PBE+D3(BJ) predicts that a sheet of BiSbSeTe2 in R3m (1 layer) (remark: doubtful) has an EA of 4.40 eV. r2SCAN gives a sheet of WSSe in P3m1 (2 layers) (remark: doubtful) an EA of 4.68 eV. PBEsol predicts that a (100)-oriented AgYTe2 surface in P-42_1m (10.4 Å thick layer) has an EA of 4.66 eV. PBE predicts that a (100)-oriented SnGeSi4 surface in Imm2 (H-capped slab of thickness 4.0 Å) has an EA of 3.26 eV. PBEsol predicts that a (100)-oriented Zn6TeS2Se3 surface in C2 (6.0 Å thick layer) has an EA of 3.76 eV. PBE+D3(BJ) gives a 2D form of CdTeMoO6 in P-42_1m (2 layers thick) an EA of 4.90 eV. HSE06@PBE gives the (110) surface of cubic SrF2 in Fm-3m (10.4 Å film) an EA of 0.83 eV. PBE+D3(BJ) gives a sheet of WMoS4 in Cm (1 layer) an EA of 3.98 eV.